Computed values

formula & space group & method & volume [Å³ per atom] \\
\hline
NaSbTe₂ & R3̄m & GGA-PBEsol & 30.9 \\
KMgHF₂ & P3̄m1 & r2SCAN+rVV10 & 12.5 \\
Mg₂PbBi₂ & P3̄m1 & r2SCAN+rVV10 & 30.7 \\
CaGeN₂ & Pna2₁ & r²SCAN & 13.6 \\
tungsten hexaiodide & P3̄1m & rev-vdW-DF2 & 35.9 \\
KNaSb₂S₄ & C2 & r2SCAN+rVV10 & 26.3 \\
K₄Cu₃Sn₂₀ & R3 & GGA-PBEsol & 31.2 \\
ZnGaSnP3 & Cm & HSE & 22.0 \\
Li2HfO3 & C2/c & r²SCAN & 9.9 \\
lead(II) iodate & Pbcn & r2SCAN+rVV10 & 15.4 \\
LiNdTi₂O₆ & Pbcm & r²SCAN & 11.2 \\
Ho2CuSb4 & Pccm & r2SCAN+rVV10 & 24.4 \\
Ca₂IrAl & R3m & r²SCAN & 28.8 \\
Pb₃ZrO₆ & R3 & r²SCAN & 14.8 \\
ScNiZnAl & F4̄3m & r²SCAN & 14.6 \\
K2CaGe2Te2O12 & C2/m & HSE06+D3 & 13.1 \\